r2SCAN+rVV10 run on slab model of the tetragonal ZrO2 (110) surface (P42/nmc, free-standing, 6 cation layers), indexed in a 3.6 × 3.6 × 5.2 Å basis, double-sided H2O adsorption, 2 per side per 26 Å² cell (remark: not checked against measurements) finished: surface excess stress parallel to the cell edge of length 5.08 Å (positive values indicate tension) = -0.72 N/m, tension-positive surface stress at right angles to the cell's 5.08 Å side = 0.23 N/m, magnitude of the surface stress f_xy (x along the 5.08 Å cell edge) = 0.01 N/m